Calculated properties

We ran r2SCAN with HSE06 band edges on nickel substituting for indium in orthorhombic silver indium sulfide (at the allowed chemical potentials that minimize its formation energy) (remark: further charges may be stable) and found that its formation energy with Fermi level at valence band top (charge 0) is 0.86 eV, its formation energy with Fermi level at valence band top (charge -1) is 1.81 eV and its formation energy with Fermi level at valence band top (charge -2) is 4.15 eV.